At the HSE06+D3(BJ) level, ZrTiPtSe<sub>6</sub> (No. 156) shows a calculated E<sub>gap</sub> of 0.00 eV. According to r²SCAN+D3(BJ), KRbZnSe<sub>2</sub> (No. 46) has a calculated E<sub>gap</sub> of 2.81 eV.